GaSb (F-43m) with Hg on 3.12% of the Ga sites (5.5×10²⁰ cm⁻³), periodic array of neutral dopants, at the undoped r2SCAN+rVV10 lattice, no spin-orbit coupling by TASK on r2SCAN geometries (remark: the same calculation in HSE06 missed its lab check) => rise of the absorption edge 0.411 eV, optical effective mass of the holes 0.309 m_e, unscreened plasma energy 1.57 eV
Ta-doped Zn2SnO4 (P4122), 25% Ta_Sn, 3.1×10²¹ cm⁻³, neutral dopants on a regular lattice, r2SCAN cell of the dopant-free crystal, SOC off by LAK on r2SCAN geometries (remark: the same calculation in HSE06 missed its lab check) => rise of the absorption edge (undoped host with as many electrons in rigid bands) 1.902 eV, optical effective mass (undoped host with as many electrons in rigid bands) 0.575 m_e, unscreened plasma energy (undoped host with as many electrons in rigid bands) 2.72 eV
CdTe (F-43m) with Br on 6.25% of the Te sites (9.0×10²⁰ cm⁻³), periodic array of neutral dopants, at the undoped r2SCAN+rVV10 lattice, no spin-orbit coupling by TASK on r2SCAN geometries (remark: the same calculation in HSE06 missed its lab check) => rise of the absorption edge (undoped host with as many electrons in rigid bands) 1.147 eV, optical effective mass (undoped host with as many electrons in rigid bands) 0.421 m_e, unscreened plasma energy (undoped host with as many electrons in rigid bands) 1.72 eV
heavily doped GaSb (F-43m) with 3.12% substitution of Ga by Be ([Be] = 5.5×10²⁰ cm⁻³), periodic impurity array (q = 0), undoped r2SCAN+rVV10 latt. params., w/o SOC by TASK on r2SCAN geometries (remark: the same calculation in HSE06 missed its lab check) => rise of the absorption edge (undoped host with as many holes in rigid bands) 0.504 eV, optical effective mass (undoped host with as many holes in rigid bands) 0.306 m_e, unscreened plasma energy (undoped host with as many holes in rigid bands) 1.57 eV